Computed values

bare monoclinic HfO2(-111), F atom (bonded to Si, and to Hf of the surface; F-Si 1.68 Å, F-surface Hf 2.32 Å) of intact adsorbed SiF4, coverage 0.76 per nm² by r2SCAN ΔSCF on r2SCAN+rVV10 geometries (remark: not checked against measurements; at best metastable, as a reacted form is lower) -> F 1s core-level shift (CLS) from the line of F bound to Si in gas-phase SiF₄ -2.49 eV, F 1s binding-energy shift excluding final-state relaxation, relative to F bound to Si in gaseous SiF₄ -0.39 eV, final-state relaxation contribution to the F 1s chemical shift from fluorine bonded to silicon in the free SiF₄ molecule -2.10 eV
hydroxyl-covered monoclinic ZrO₂(1̄11) with a bridging OH density of 4.5 × 10¹⁴ cm⁻², F atom (bonded to Cl) of intact adsorbed ClF3, surface coverage 0.75 nm⁻² by HSE06 ΔSCF on r2SCAN+rVV10 geometries (remark: not checked against measurements; at best metastable, as a reacted form is lower; less sure, as electrons probably drifted into a level that the hole pulls down) -> F 1s core-electron binding energy shift (ΔCEBE) from F attached to Cl by a bond of 1.61 Å in gaseous ClF₃ -6.32 eV
bare Si(111) reconstructed 2×2 with adatoms and rest atoms, F atom (bonded to Si of the surface) of reacted HF (split into F (on Si) and H (on Si)), surface coverage 0.65 nm⁻² by r2SCAN ΔSCF on r2SCAN+rVV10 geometries (remark: not checked against measurements; the real surface's full reconstruction is left out; other products may be lower) -> F 1s core-level shift (CLS) from the line of F bound to H in gas-phase HF -3.69 eV, F 1s binding-energy shift excluding final-state relaxation, relative to F bound to H in gaseous HF 0.42 eV, final-state relaxation contribution to the F 1s chemical shift from fluorine bonded to hydrogen in the free HF molecule -4.11 eV